Computed values

crystal, space group, system, theory, remark, result
La2O3-type U2N3, -, "substitutional Zr impurity at the U site (Zr_U), 1 in 12", HSE06, -, M_tot per cell 16 μ_B; largest local spin magnetic moment μ_spin 1.375 μ_B
trigonal SnCs2F6, "P-3m1, trigonal", -, r²SCANh, -, calculated band gap 7.54 eV
monoclinic LaAcS4 (010) surface, "Cm, monoclinic", 12.9 Å film, r²SCAN, -, valence band maximum below the vacuum level 4.71 eV
monoclinic ordered Zr0.5Ti0.5Te2, "P2/m, monoclinic", "substitutional In impurity at the Ti site (In_Ti), 1 in 4", r²SCAN+D3(BJ), -, ΔE_sub 2.10 eV
Rb4OBr2, I4/mmm, "(001) surface, 8.5 Å film", WC, -, valence band maximum below the vacuum level 2.56 eV
tetragonal VNb8, "I4/mmm, tetragonal", -, r²SCAN+SOC, -, density of states within about 0.4 eV of the Fermi energy 1.396 states/eV per atom
BiIn3Ba, -, "(100) slab, about 7 Å thick, with Pb for the outermost In", SOGGA, -, electron work function 3.25 eV
orthorhombic GaInBAs3, "Imm2, orthorhombic", "substitutional Cd impurity at the In site (Cd_In), 1 in 5", HSE06, doubtful, M_tot per cell 0.250 μ_B; largest local spin magnetic moment μ_spin 0.042 μ_B
tetragonal ZnAg4Au5, "P4/mmm, tetragonal", -, r²SCAN+SOC, doubtful: it includes the strain energy of another functional's geometry, enthalpy of formation -0.11 eV/atom
rhombohedral Pb2TlKBr6, "R3, rhombohedral", "substitutional Bi impurity at the Pb site (Bi_Pb) (site 1 of 2), 1 in 6", revTPSS, -, M_tot per cell 0.984 μ_B; largest local spin magnetic moment μ_spin 0.405 μ_B
Y3Ag2In, P4/mmm, "(110) surface, 10.2 Å film", SevenNet-l3i5 (machine-learned potential), -, surface energy σ 0.64 J m-2
tetragonal Sn4PbS5 (100) surface, "I4, tetragonal", 4.6 Å film, PBEsol, -, valence band maximum below the vacuum level 4.39 eV
trigonal WTaSe2Te2, "P3m1, trigonal", "neutral antisite Se on the Te sublattice (Se_Te) (site 4 of 4), 36-atom cell", HSE06, -, density of states within about 0.4 eV of the Fermi energy 0.332 states/eV per atom
orthorhombic Mo6W3NbTa2, "Immm, orthorhombic", -, PBEsol, -, Debye temperature from elastic wave velocities 394.8 K
tetragonal InRh4NbMg2, "P4/mmm, tetragonal", "substitutional Au impurity at the Rh site (Au_Rh), 1 in 16", PBEsol, -, ΔE_sub 1.09 eV
triclinic Zr2Hf2N3, "P-1, triclinic", "neutral vacant N site (Va_N) (next to 2 Hf and 4 Zr), 28-atom cell, from the pure elements", PET-MAD-S 1.6 (machine-learned potential), -, E_f 4.43 eV
SrVP2O8, C2/m, "neutral O vacancy (site 3 of 3), 48-atom cell, from the pure elements", BEEF-vdW, doubtful: it includes the strain energy of another functional's geometry, E_f 4.19 eV
monoclinic Sc2YLaO8, "Cm, monoclinic", -, r²SCAN, -, median optical transition energy 8.588 eV; alloy formation enthalpy from the Cm parent compounds YScO4 and LaScO4 12.68 meV atom⁻¹
monoclinic NiCo2Fe5, "Pm, monoclinic", -, PBEsol, -, density of states within about 0.4 eV of the Fermi energy 1.015 states/eV per atom; spin polarisation in the vicinity of the Fermi level -39.07 %; largest local spin magnetic moment μ_spin 2.579 μ_B
tetragonal Ga3Fe4V, "I4/mmm, tetragonal", -, PBEsol, -, density of states within about 0.4 eV of the Fermi energy 0.914 states/eV per atom; spin polarisation in the vicinity of the Fermi level -31.94 %; largest local spin magnetic moment μ_spin 0.326 μ_B
Ag8Zn2Ga, C2/m, -, HSEsol, -, density of states within about 0.4 eV of the Fermi energy 0.233 states/eV per atom
Co3Ga, I4/mmm, "(100) surface, 7.2 Å film", r²SCAN, -, mean distance to the closest neighbouring atom 2.498 angstrom; vertical distance between the film's topmost and bottommost nuclei 5.573 angstrom; min. internuclear distance 2.492 angstrom
HfTi3Si4, Pmc21, "neutral Si vacancy (next to 2 Hf, 2 Si and 5 Ti), 32-atom cell, from the pure elements", HSE06, doubtful: it includes the strain energy of another functional's geometry, E_f 3.01 eV
trigonal Al2LaBaGe2 (11-20) surface, "P-3m1, trigonal", 6.4 Å film, HSE06, doubtful: it includes the strain energy of another functional's geometry, surface energy σ 0.91 J m-2
hcp Fe, "P6_3/mmc, hexagonal", "substitutional Ni dopant (Ni_Fe), 1 in 36", MS0, -, density of states within about 0.4 eV of the Fermi energy 0.828 states/eV per atom; spin polarisation in the vicinity of the Fermi level -60.16 %; M_tot per cell 95.44 μ_B; largest local spin magnetic moment μ_spin 2.732 μ_B
Y5Ir2, -, "(001) film, about 7 Å thick", r²SCAN, -, density of states within about 0.2 eV of the Fermi energy 0.974 states/eV per atom
rhombohedral GaIn6PAs6, "R3m, rhombohedral", "neutral O at an interstitial site (O_i), 42-atom cell", N12-SX, -, calculated largest spacing between adjacent energy levels near the Fermi level 0.434 eV; calculated E_LUMO − E_HOMO 0.434 eV
orthorhombic MgBa2AsSb, "Cmc2_1, orthorhombic", -, PBEsol, -, bulk elastic modulus 33 GPa
Mg5VRh6, Cmmm, "(010) surface, 12.9 Å film", r²SCAN+rVV10, doubtful: it includes the strain energy of another functional's geometry, surface energy σ 1.76 J m-2
rhombohedral FePtO2 (11-20) surface, "R-3m, rhombohedral", 4.2 Å film, MACE-MPA-0 (machine-learned potential), -, surface energy σ 0.95 J m-2
monoclinic AuSrSbSe3, "P2_1/m, monoclinic", "substitutional La impurity at the Sr site (La_Sr), 1 in 4", r²SCAN, -, unit-cell parameter a 8.353 angstrom; lattice parameter b 4.060 angstrom; unit-cell edge length c 9.665 angstrom; mean distance between the dopant and its 9 nearest neighbours 3.177 angstrom; relative variation of the volume per atom -1.318 %
tetragonal AlPt2Mg (100) surface, "I4/mmm, tetragonal", 6.1 Å film, HSE06, -, density of states within about 0.2 eV of the Fermi energy 0.330 states/eV per atom